Calculated properties

Calculations on Mn segregated to the Σ7 (21-30)[0001] symmetric tilt GB in hexagonal close-packed Ru (on Ru sites, solute coverage 3.28 atoms/nm²) with r²SCAN yield a nearest-neighbour Mn–Ru spacing (minimum) of 2.69 Å, a Q_Bader of solute Mn of 0.83 e, a solute-induced expansion normal to the boundary (relative to the clean boundary) of 0.07 Å and a local magnetic moment on the Mn solute of 3.96 Bohr magnetons.